First-principles data

Compound  Space group  Functional  Result
PuOF2  #15  r2SCAN+U  calculated least direct gap 1.53 eV; calculated band gap with spin-orbit coupling 1.56 eV
Ca2Ga7Ge  P-4m2  r²SCAN  wavelength (dip in reflectance) 530 nm; reflectance (dip in reflectance) 59 %
Y2FeRu3  #166  r²SCAN  shear modulus 38.5 GPa; Young's modulus 107 GPa; Poisson ratio 0.38; density 8.53 g/cm³; hydrostatic bulk modulus 152 GPa; universal anisotropy index 0.49
SrPdIrO6  #163  r²SCAN  mean Bader charge (Sr) 1.71 e; mean Bader charge (Pd) 1.54 e; mean Bader charge (Ir) 2.26 e; mean Bader charge (O) -0.92 e
Cu5InGe  #123  r²SCAN  width of hyperbolic range 0.00 eV; mean interband ε2 from 800 to 2500 nm 18
Tl3Pr2NdTe6  C2/m  r2SCAN+rVV10  nearest neighbours (Nd–Te) 3.18 Å; nearest neighbours (Pr–Te) 3.20 Å; nearest neighbours (Tl–Te) 3.44 Å
SrGa2P2  #14  r²SCAN  mean Bader basin volume (Sr) 19.9 Å³; mean Bader basin volume (Ga) 16.7 Å³; mean Bader basin volume (P) 29.7 Å³
Ca3Au4Al4  #71  r²SCAN  formation energy -0.7 eV per atom
Na3Cd2RhO6  C2/m  HSE06  calculated band gap 1.0 eV
RbNaSeO3  #164  r2SCAN+SOC  valence spin splitting 0.00 meV; valence spin splitting coefficient α 0.00 eV Å; conduction spin splitting 0.00 meV; conduction spin splitting coefficient α 0.00 eV Å
CoCrO4  #109  r2SCAN+U  plasma frequency 1.58 eV; rms Fermi velocity 2.01 ×10⁵ m/s; resistivity times mean free path 41.2 ×10⁻¹⁶ Ω m²; lowest plasma frequency 1.55 eV; highest plasma frequency 1.65 eV; resistivity times mean free path along best axis 36.2 ×10⁻¹⁶ Ω m²
TbPS  #62  r²SCAN  formation energy -1.8 eV per atom